Formula; Space group; Functional; Remark; Calculated band gap E_g [eV]; measured
BeIn2Te4; I-4, no. 82; HSE; -; 1.76; -
ordered Cs0.5Li0.5F; Fd-3m, no. 227; HSE; -; 7.97; -
Nb4Ru2C; P4/mmm; r2SCAN+rVV10; -; 0.00; -
BaCu8P4; I4/m, no. 87; r²SCAN; -; 0.00; -
CsCdAlTe3; P2221, no. 17; HSE; -; 1.88; -
Na5MgGeSb; P-6m2, no. 187; HSE; -; 0.19; -
TbNbO4; C2/c; GGA-PBE; 4f levels left out; 3.73; -
CaAl2Se4; R-3m, no. 166; DD-r2SCANH with spin-orbit coupling; -; 2.26; -
cotunnite-type PbBr2; Pnma; HSE; -; 4.02; band gap 4.23 eV (from exciton spectrum)
Ba(N3)2; P21/m; HSE; -; 5.10; -
FeVO3; R-3; HSE; -; 1.65; -
NaMn4HO4; I-4, no. 82; r²SCAN; -; 1.52; -